Crystal; Case; Functional; Remark; Segregation energy from the seventh atomic layer to the third atomic layer (a fourfold site) (negative if favourable) [eV]; Segregation energy from the seventh atomic layer to the third atomic layer (a threefold site next to one anion) (negative if favourable) [eV]
clean GaAs(001) β2(2×4); neutral Se atom on As's site, 2.55 nm² cell; RPBE//r2SCAN+rVV10; "r2SCAN+rVV10 missed its lab check; includes a rearrangement of the surface; the reference has a trapped carrier, so it depends on that one's depth"; -0.30; -0.65